Calculated properties

Calculations on L21 TaNi2Al (110) (6.3 Å film) with HSE06 yield a mean density of states in a window of roughly ±0.2 eV centred on EF of 0.549 states/eV per atom. Calculations on the (001) surface of SrPtIn in P213 (14.0 Å film) with vdW-DF3-opt1 yield a mean density of states in a window of roughly ±0.2 eV centred on EF of 0.503 states/eV per atom. Calculations on a (001) thin film of ErTiGe (about 8 Å thick, with Y for the outermost Er) with PBEsol+U+SOC yield a mean density of states in a window of roughly ±0.2 eV centred on EF of 0.823 states/eV per atom. Calculations on the (110) surface of Ti2GeSi3 in Pmm2 (6.7 Å film) with r²SCAN yield a mean density of states in a window of roughly ±0.2 eV centred on EF of 0.546 states/eV per atom. With EV93, we obtain for BaAl2Ge2 (101) in I4/mmm (4.0 Å film) a mean density of states in a window of roughly ±0.2 eV centred on EF of 0.145 states/eV per atom. Calculations on VP4 (001) in C2/c (5.4 Å film) with LDA yield a mean density of states in a window of roughly ±0.2 eV centred on EF of 0.486 states/eV per atom. Calculations on La2Rh2Zn (001) in C2/c (3.8 Å film) with HISS yield a mean density of states in a window of roughly ±0.2 eV centred on EF of 0.528 states/eV per atom. With GGA-PBEsol, we obtain for a (100) thin film of CaZnGa3 (about 8 Å thick, with Mg for the outermost Ca) (remark: doubtful) a mean density of states in a window of roughly ±0.2 eV centred on EF of 0.386 states/eV per atom. Calculations on a (110) film of Nb4Mo (about 10 Å thick ({310} on the underlying cubic axes)) with AM05 yield a mean density of states in a window of roughly ±0.2 eV centred on EF of 1.053 states/eV per atom. Calculations on Ni4CuAl3 (110) in P4/mmm (6.1 Å film) with HSE06 yield a mean density of states in a window of roughly ±0.2 eV centred on EF of 0.364 states/eV per atom. With HSE06, we obtain for the (11-20) surface of eta-Ti3N2 in R-3m (7.5 Å film) a mean density of states in a window of roughly ±0.2 eV centred on EF of 0.411 states/eV per atom. Calculations on CeRuSn in C2/m with r²SCAN yield a mean density of states in a window of roughly ±0.2 eV centred on EF of 0.911 states/eV per atom.